Simulation summary

With r2SCAN+rVV10, we obtain for C6H10EuN3O11P2 (C2/c) a mean Eu Bader volume of 14.5 Å^3, a mean C Bader volume of 7.7 Å^3, a mean P Bader volume of 3.5 Å^3, a mean O Bader volume of 16.4 Å^3, a mean N Bader volume of 9.1 Å^3 and a mean H Bader volume of 5.0 Å^3.